Computed values

[HSE06] Ba3MgTe2S3 (P2_1): calculated minimum direct band gap = 1.69 eV
[HSE06] Ga2GeO5 (P2/m): calculated minimum direct band gap = 4.06 eV
[HSE06] CaMgAl4C4 (P-3m1): calculated minimum direct band gap = 2.60 eV
[HSE06] AgMg2ScS4 (Cmmm): calculated minimum direct band gap = 2.79 eV
[PBE0] fluorite-type RaF2: calculated minimum direct band gap = 8.83 eV, calculated Eg^SOC = 8.34 eV, density ρ = 6.70 g cm⁻³, E_compound − E_competing phases = -895 meV atom⁻¹; vs experiment: density = 6.7 g/cm³ (cubic, 298 K)
[HSE06] Sr3W5N12 (I4_132): calculated minimum direct band gap = 1.91 eV
[r2SCAN] CuCo2O4 (I4_1/amd): calculated minimum direct band gap = 0.34 eV; vs experiment: CuCo2O4 (spinel, Fd-3m): optical gap = 1.38 eV (powder, direct transition, 32 nm crystallites, diffuse reflectance)
[HSE06] VP2O7 (P2_1/c): calculated minimum direct band gap = 2.80 eV
[HSE06] HgAs2 (P-3m1): calculated minimum direct band gap = 1.57 eV
[r2SCAN] AlS (P-3m1): calculated minimum direct band gap = 2.76 eV
[HSE06] CsNaLi2Lu2O5 (Cmcm): calculated minimum direct band gap = 5.33 eV, density ρ = 6.56 g cm⁻³
[HSE06] InTa3O8 (Cm): calculated minimum direct band gap = 1.39 eV, density ρ = 7.99 g cm⁻³, E_compound − E_competing phases = 112 meV atom⁻¹